Calculated properties

| Formula | Case | Method | Remark | Optical dielectric constant normal to the c-axis | ε_∞ parallel to c |
|---|---|---|---|---|---|
| wurtzite-structure Al0.67Sc0.33N with 2.08% of its cation sites occupied by Gd | cell and ions relaxed to zero stress, single Al31Sc16GdN48 SQS cell | DFT (LDA) | the same calculation in r2SCAN+rVV10 missed its lab check | 5.47 | 5.74 |